Calculated properties

Calculations on HgO2 [Pa-3] (at a pressure of 5 GPa) with PBEsol yield a density of electronic states g(E) within roughly 0.4 eV on either side of the Fermi level of 0.280 states/eV per atom.
With r2SCAN, we obtain for CTiV [P3m1] (m/n superlattice, m = 1, n = 1) a density of electronic states g(E) within roughly 0.4 eV on either side of the Fermi level of 0.811 states/eV per atom, an orientationally averaged unscreened plasma frequency of 4.146 eV, a basal-plane Drude plasma energy ħω_p of 4.208 eV, a bare c-axis plasma frequency ωp,c of 4.020 eV, a direction-averaged ρλ of 7.424 10⁻¹⁶ Ω m² and a ρλ perpendicular to the c-axis of 7.241 10⁻¹⁶ Ω m².
With LDA, we obtain for MoNiGe [Pnma] a density of electronic states g(E) within roughly 0.4 eV on either side of the Fermi level of 0.712 states/eV per atom.
With AM05, we obtain for HfZr2VN2 [Amm2] a density of electronic states g(E) within roughly 0.4 eV on either side of the Fermi level of 0.586 states/eV per atom.
With AM05, we obtain for Mn4Rh4BiSb3 [P-43m] a density of electronic states g(E) within roughly 0.4 eV on either side of the Fermi level of 0.679 states/eV per atom, a spin polarization near EF of 8.80 % and a largest on-site spin moment of 3.630 μB.
With PBEsol, we obtain for As2CuO4 [P4/ncc] (remark: not the ground state) a density of electronic states g(E) within roughly 0.4 eV on either side of the Fermi level of 0.168 states/eV per atom, a spin polarization near EF of 19.16 %, a polycrystalline shear modulus in the Voigt-Reuss-Hill approximation of 26.55 GPa, a VRH Young's modulus of 70.72 GPa, a C11 of 113.9 GPa and a C12 of 79.36 GPa.
Calculations on SnPtMo2S8 [P-6m2] with HSE06+D3(BJ) yield a density of electronic states g(E) within roughly 0.4 eV on either side of the Fermi level of 0.180 states/eV per atom.
With r²SCAN+D3(BJ)-ATM, we obtain for Sc3AlSi2 [Immm] a density of electronic states g(E) within roughly 0.4 eV on either side of the Fermi level of 0.511 states/eV per atom.